* W4NiS8 in No. 11: HSE06 hybrid DFT theoretical E_gap 0.90 eV
* AgSr2Li3Te4 in No. 164: r²SCAN+rVV10 bulk modulus B 35 GPa
* Fe2Co9Ru in P-3m1, (20-21) surface: r2SCAN meta-GGA vacuum work function 5.07 eV
* K3VO3(O2) in Cm: HSE06 hybrid DFT theoretical E_gap 4.77 eV